{"compound": "O9 Pb3 Ti2 Zr1", "space_group": "P4mm, #99", "system": "under biaxial strain of -1% in the (001) plane", "method": "DFT (PBEsol)", "unit-cell edge length a [angstrom]": 3.914, "lattice parameter c [angstrom]": 12.87, "mass per unit volume [g/cm^3]": 8.026, "mean distance to the closest neighbouring atom [angstrom]": 2.035, "smallest first-neighbour distance of zirconium [angstrom]": 1.966, "d_max from Zr to its first coordination shell [angstrom]": 2.037}
{"compound": "alpha-silicon nitride", "space_group": "P31c, #159", "system": "under biaxial strain of -1% in the (0001) plane", "method": "DFT (PBE)", "unit-cell edge length a [angstrom]": 7.735, "lattice parameter c [angstrom]": 5.691, "mass per unit volume [g/cm^3]": 3.160, "mean distance to the closest neighbouring atom [angstrom]": 1.733, "smallest first-neighbour distance of nitrogen [angstrom]": 1.728, "d_max from N to its first coordination shell [angstrom]": 1.756, "expt.": "unstrained Si3N4 (hexagonal, P31c): a = 7.748, c = 5.618 Å (298 K, hexagonal form with the longer c axis); unstrained Si3N4 (α, P31c): density = 3.18 g/cm³ (ceramic, sintered)"}